When the (010) surface of HfTiNiSi3 (Amm2) (5.6 Å film) is calculated with r²SCAN, the work function φ is 4.5 eV.
When the (100) surface of ZrMoO4 (Cmmm) (6.7 Å film) is calculated with r²SCAN, the work function φ is 4.9 eV.
When a (001)-oriented film of intermetallic MoCoNi2 (about 8 Å thick ({0001} on the underlying hexagonal axes), with Ag for the outermost Co) is calculated with r²SCAN, the work function φ is 4.8 eV.
When the (10-10) surface of Ru3Ir2Co (P-3m1) (9.2 Å film) is calculated with PBEsol, the work function φ is 5.0 eV.
When the (11-20) surface plane of intermetallic Mg7In2 (#162) (5.5 Å film) is calculated with r²SCAN (remark: doubtful: the cells may differ in a second way, such as a distortion that only some of them made, so their differences needn't come from the stated change), the work function φ is 3.8 eV.
When the (100) surface of AuSn5P4 (I4/mmm) (7.8 Å film) is calculated with r²SCAN, the work function φ is 4.7 eV.
When a (110)-oriented film of HfZrCSi (about 12 Å thick (on the ordered crystal's own axes)) is calculated with HSE06 (remark: doubtful), the work function φ is 4.7 eV.
When the (0001) surface plane of intermetallic Sc3Ga (#194) (9.8 Å film) is calculated with MS0, the work function φ is 3.7 eV.
We ran PBEsol on the (101) surface plane of intermetallic Ca4PtAu (#123) (4.0 Å film) and found that its work function φ is 2.6 eV.
When the (110) surface plane of Au4GeBi2 (#11) (9.0 Å film) is calculated with mTASK, the work function φ is 3.8 eV.
When the (001) surface of Co4Ni (C2/m) (10.5 Å film) is calculated with PBEsol+SOC, the work function φ is 4.6 eV.
When the (010) surface plane of intermetallic Ba5ZnIn2 (#55) (7.1 Å film) is calculated with PBEsol, the work function φ is 2.2 eV.